{"compound": "CsRbLi2TiSe4", "space_group": "P2", "method": "PET-OMAD-S+D3(BJ) (machine-learned potential)", "bulk modulus [GPa]": 23}
{"compound": "ordered Cd0.5Hg0.25Zn0.25Te0.5Se0.25S0.25", "space_group": "Pmm2", "method": "DFT (PBEsol)", "bulk modulus [GPa]": 49}
{"compound": "ZrNi4Au", "space_group": "F-43m", "method": "PET-OMat-S (machine-learned potential)", "bulk modulus [GPa]": 183}
{"compound": "CuHg2InTe4", "space_group": "I-42m", "method": "DFT (PBEsol)", "bulk modulus [GPa]": 46}
{"compound": "NaAgTe", "space_group": "P4/nmm", "method": "DFT (PBEsol)", "bulk modulus [GPa]": 33}
{"compound": "ZrNbAl3Ga", "space_group": "R3m", "method": "PET-MAD-S 1.6 (machine-learned potential)", "bulk modulus [GPa]": 130}
{"compound": "Zr2NbCo2", "space_group": "Immm", "method": "HSE06 hybrid DFT", "bulk modulus [GPa]": 164}
{"compound": "FePdCu2", "space_group": "P4mm", "method": "PET-OMat-S (machine-learned potential)", "bulk modulus [GPa]": 144}
{"compound": "Be5Zn", "space_group": "F-43m", "method": "HSE06 hybrid DFT", "bulk modulus [GPa]": 117}
{"compound": "PrInSe2", "space_group": "Amm2", "method": "PET-OMat-S (machine-learned potential)", "bulk modulus [GPa]": 55}
{"compound": "MgHf4InC2", "space_group": "P-6m2", "method": "SevenNet-0 (machine-learned potential)", "bulk modulus [GPa]": 105}
{"compound": "YScAuAg", "space_group": "F-43m", "method": "PET-OMat-S (machine-learned potential)", "bulk modulus [GPa]": 78}
{"compound": "RbLi2Bi", "space_group": "Pmmn", "method": "DFT (PBEsol)", "bulk modulus [GPa]": 16}
{"compound": "SrTiN2", "space_group": "R-3m", "method": "PET-OMAD-S (machine-learned potential)", "bulk modulus [GPa]": 165}
{"compound": "Nb2Mo3Si", "space_group": "Cmmm", "method": "HSE06 hybrid DFT", "bulk modulus [GPa]": 235}
{"compound": "SrPbO3", "space_group": "C2/m", "method": "DFT (PBEsol)", "bulk modulus [GPa]": 91}
{"compound": "AgAlSeTe", "space_group": "Cc", "method": "DFT (PBEsol)", "bulk modulus [GPa]": 55}
{"compound": "Rb4PdPtH4", "space_group": "Cmmm", "method": "DFT (PBEsol)", "bulk modulus [GPa]": 17}
{"compound": "ZrAuF6", "space_group": "P-1", "method": "rVV10", "bulk modulus [GPa]": 27}
{"compound": "NbRuAs", "space_group": "F-43m", "method": "PET-OMAD-S (machine-learned potential)", "bulk modulus [GPa]": 176}
{"compound": "LaYGaSi", "space_group": "Amm2", "method": "HSE06 hybrid DFT", "bulk modulus [GPa]": 70}
{"compound": "AgHfSb", "space_group": "P4/nmm", "method": "DFT (PBEsol)", "bulk modulus [GPa]": 79}
{"compound": "Ga2AlB2Sb5", "space_group": "R3m", "method": "DFT (PBEsol)", "bulk modulus [GPa]": 64}
{"compound": "CuSc2AsS2", "space_group": "I-4m2", "method": "N12", "bulk modulus [GPa]": 68}